{"formula": "Nb2S2TeSe", "sg": "R3m, No. 160", "case": "+1.5% biaxial strain in the (0001) plane", "xc": "PBE+D3(BJ)", "remark": "doubtful", "energy relative to the unstrained cell [meV/atom]": 5.432}
{"formula": "Al2SeS", "sg": "P-6m2", "case": "+4.5% biaxial strain in the (0001) plane", "xc": "LDA", "remark": "doubtful", "mean electron mass [m_e]": 0.60}